DFT results

With Boltzmann equation in the hybrid HSE06, we obtain for CuAu-ordered Ga0.5Al0.5As (space group P-4m2) (temperature: 100) a mean lattice thermal conductivity at 100 K by the Boltzmann equation in HSE06 of 190.34 W/(m K), a lattice thermal conductivity in its worst direction at 100 K by the Boltzmann equation in HSE06 of 176.31 W/(m K), a ratio of the best direction's lattice thermal conductivity to the worst's at 100 K by the Boltzmann equation in HSE06 of 1.12 and a mean width of the phonons, as a share of their frequency, at 100 K by the Boltzmann equation in HSE06 of 0.07 %. Calculations on GaSrN (space group P4/nmm) (temperature: 100) with Boltzmann equation in the hybrid HSE06 (remark: without scattering by electrons; metallic, and in good metals electrons carry most of the heat; the lattice part leaves out scattering by electrons, so may be too high) yield a mean lattice thermal conductivity at 100 K by the Boltzmann equation in HSE06 of 9.93 W/(m K), a lattice thermal conductivity in its worst direction at 100 K by the Boltzmann equation in HSE06 of 5.91 W/(m K) and a ratio of the best direction's lattice thermal conductivity to the worst's at 100 K by the Boltzmann equation in HSE06 of 2.02.